We ran PBE on BiFeO6PbSr (space group F-43m) (at 9 GPa) (remark: not the ground state) and found that its DOS near EF (about ±0.2 eV) is 0.245 states/eV per atom, its spin polarization P close to the Fermi level is -82.29 % and its maximum spin magnetic moment on a single atom is 2.339 Bohr magnetons.

We ran PBEsol on MoRu (space group P4/mmm) (on the lattice of TaRu) and found that its DOS near EF (about ±0.2 eV) is 1.658 states/eV per atom and its average vF is 3.851 10⁵ m/s.

We ran PBEsol on Co4ScZr (space group F-43m) and found that its DOS near EF (about ±0.2 eV) is 1.049 states/eV per atom.

When Co2Fe5Ni3 (space group P4/mmm) is calculated with LDA, the DOS near EF (about ±0.2 eV) is 1.271 states/eV per atom, the spin polarization P close to the Fermi level is 17.34 % and the maximum spin magnetic moment on a single atom is 2.435 Bohr magnetons.

When B2 RuSi (+1.2% shear strain between [001] and [110]) is calculated with PBEsol (remark: doubtful), the DOS near EF (about ±0.2 eV) is 0.124 states/eV per atom.

We ran r²SCAN on orthorhombic PtSi (space group Pnma) and found that its DOS near EF (about ±0.2 eV) is 0.225 states/eV per atom.

When C2HfW (space group P-6m2) is calculated with PBE, the DOS near EF (about ±0.2 eV) is 0.319 states/eV per atom and the average vF is 7.011 10⁵ m/s.

We ran LAK on Ga3AlSb3As (space group R3m) (remark: doubtful) and found that its DOS near EF (about ±0.2 eV) is 0.009 states/eV per atom.

When HfLiZr2 (space group Pmm2) (at 6 GPa) is calculated with PBEsol, the DOS near EF (about ±0.2 eV) is 1.127 states/eV per atom and the average vF is 2.675 10⁵ m/s.

We ran PBEsol on C2Hf2SiZr (space group P3m1) (-1.2% biaxial strain in the (0001) plane) and found that its DOS near EF (about ±0.2 eV) is 0.264 states/eV per atom, its strain energy Es is 4.868 meV/atom and its average in-plane normal stress (+ tensile, − compressive) is -4.592 GPa.

We ran AM05 on RuO2 (space group P42/mnm) and found that its DOS near EF (about ±0.2 eV) is 0.581 states/eV per atom.

We ran r²SCAN on Pd4GePb (space group P-6m2) and found that its DOS near EF (about ±0.2 eV) is 0.467 states/eV per atom.

When Ge4Sn (space group I-4m2) (+2.25% shear strain between [100] and [001]) is calculated with SCAN, the DOS near EF (about ±0.2 eV) is 0.053 states/eV per atom.

When C2MoW (space group Pmm2) (+1.6% uniaxial strain along [010], other dimensions held) is calculated with PBEsol, the DOS near EF (about ±0.2 eV) is 0.188 states/eV per atom, the average vF is 4.899 10⁵ m/s, the strain energy Es is 5.033 meV/atom and the σ (uniaxial, tension positive) is 10.37 GPa.

When MgW (space group Cmmm) (-3% biaxial strain in the (010) plane, other dimensions held) is calculated with WC, the DOS near EF (about ±0.2 eV) is 0.528 states/eV per atom.

When MoRu2 (space group P-3m1) is calculated with optB88-vdW, the DOS near EF (about ±0.2 eV) is 0.994 states/eV per atom and the average vF is 3.926 10⁵ m/s.

When N2SiZn (space group P-6m2) is calculated with r2SCAN+rVV10, the DOS near EF (about ±0.2 eV) is 0.391 states/eV per atom and the average vF is 3.612 10⁵ m/s.

When C2Mo3N2Nb (space group P3m1) (+1.2% biaxial strain in the (0001) plane) is calculated with PBE, the DOS near EF (about ±0.2 eV) is 0.295 states/eV per atom, the strain energy Es is 6.192 meV/atom and the average in-plane normal stress (+ tensile, − compressive) is 7.699 GPa.

We ran PBEsol on ZrTiVN3 (space group P3m1) (-2% biaxial strain in the (11-20) plane) and found that its DOS near EF (about ±0.2 eV) is 0.488 states/eV per atom, its strain energy Es is 14.28 meV/atom and its average in-plane normal stress (+ tensile, − compressive) is -11.82 GPa.

We ran rSCAN on Ga3Ir2La2Sb3 (space group Cm) (+2% biaxial strain in the (001) plane, other dimensions held) and found that its DOS near EF (about ±0.2 eV) is 0.325 states/eV per atom.

We ran r²SCAN on Zr3Ti2N5 (space group C2/m) (+4.5% shear strain between [001] and [010]) and found that its DOS near EF (about ±0.2 eV) is 0.386 states/eV per atom, its strain energy Es is 13.24 meV/atom and its shear stress component is 8.454 GPa.

When C15 Co2Ti (space group Fd-3m) is calculated with WC, the DOS near EF (about ±0.2 eV) is 1.352 states/eV per atom.

We ran LDA (VWN) on Pd (space group Im-3m) and found that its DOS near EF (about ±0.2 eV) is 1.343 states/eV per atom and its average vF is 4.590 10⁵ m/s.

When Ir2RhNiAl4 (space group P4mm) (+2.25% biaxial strain in the (001) plane, other dimensions held) is calculated with PBEsol, the DOS near EF (about ±0.2 eV) is 0.415 states/eV per atom.